Computed values

SiH2CH3 adsorbed on the W-precovered (18.5 nm⁻²), Si-terminated (112) surface of tetragonal WSi2, 1.24 nm² cell / rev-vdW-DF2 (remark: this method missed its lab check on clean surfaces; an adsorbed state may be short-lived; the layer is metastable) / formation energy (against CH4(g), SiH4(g) and H2(g)) -2.77 eV
single adsorbed Co atom on Co(0001) surface-alloyed with Sb to 25% of the top layer / r2SCAN+rVV10 (remark: not checked against measurements; the adatom is metastable, as it's lower once it enters or rearranges the surface; the program warned about an electronic state; the added element's arrangement is assumed) / barrier for exchange with a surface atom 0.847 eV
clean monoclinic HfO2(-111) slab, Si atom (in Cl2Si; bonded to 2 Cl, and to 2 O of the surface) of the adsorbed product of the step SiCl3* → SiCl2* + Cl* (earlier: Si2Cl6 dissociates at its bond to SiCl3; SiCl3 = trichlorosilyl), coverage 0.76 per nm² / r2SCAN+rVV10 (remark: the product may have lower forms) / shortest bond length Si-Cl 2.00 Å / longest bond length Si-Cl 2.09 Å / shortest bond length Si-O (to the surface) 1.62 Å / longest bond length Si-O (to the surface) 1.63 Å / height above the adsorbate-free surface's top heavy atom 1.0 Å
clean Si0.25Ge0.75(001) (2 × 1), gain peak (mostly the Si-H stretch of SiH bonded to two Ge and Si) in the infrared difference spectrum (after less before, reacting groups only, field normal to the surface, 20 cm-1 line width) of the step BH3(g) → BH2* + H* (at the two atoms of one dimer (bare Si and bare Si)), 2.5 nm² cell / r2SCAN+rVV10 (remark: the product may have lower forms) / harmonic wavenumber 2121 cm-1